First-principles data

[PBEsol ΔSCF on r2SCAN+rVV10 geometries] clean diamond(100) in the symmetric-dimer (2×1) structure, Cl atom (bonded to Hf; Cl-Hf 2.35 Å) of intact adsorbed HfCl4, coverage 0.99 per nm² (remark: its lab check passed, but had no case like this; a lower magnetic state wasn't used): core-level Cl 2p3/2 binding energy (from the vacuum level of the adsorbate-free surface, calibrated to one measured line) = 204.22 eV
[PBEsol ΔSCF on r2SCAN+rVV10 geometries] monoclinic HfO2(-111) hydroxylated to 2.3 bridged and 2.3 terminal OH groups/nm², Cl atom (bonded to Hf of the surface) of intact adsorbed SiH3Cl, coverage 0.76 per nm² (remark: its lab check passed, but had no case like this; partly dissociated, with a bond stretched by over 18%; at best metastable, as a reacted form is lower): core-level Cl 2p3/2 binding energy (from the vacuum level of the adsorbate-free surface, calibrated to one measured line) = 203.43 eV
[PBEsol ΔSCF on r2SCAN+rVV10 geometries] β-Si3N4(0001) with 6.0 OH and 6.0 NH per nm², Cl atom (bonded to Zr; accepting 2 H bonds from O; one of 4 alike) of intact adsorbed ZrCl4, coverage 0.67 per nm² (remark: its lab check passed, but had no case like this; the surface is metastable, as it has a lower form; a bond of the surface opens): core-level Cl 2p3/2 binding energy (from the vacuum level of the adsorbate-free surface, calibrated to one measured line) = 204.36 eV